polar dissociation of an isolated SiCl2I molecule to SiCl2⁺ and I⁻ by electron impact | CCSD(T)//ωB97X-D3(BJ) (remark: not checked against measurements) | thermochemical onset at 0 K: 7.98 eV
reaction Ni(O2CH)(g) + e⁻ → Ni⁻(g) + O2CH(g) | B2GP-PLYP-D3(BJ)//ωB97X-D3(BJ) (remark: not checked against measurements) | thermochemical onset at 0 K: 3.23 eV